Computed values

Compound; Space group; Method; Magnetic moment per atom [μ_B/atom]
CrPd₁₄In; P4/mmm, tetragonal; r2SCAN; 0.16
HgVS₂; Pmc2₁, orthorhombic; r2SCAN; 0.00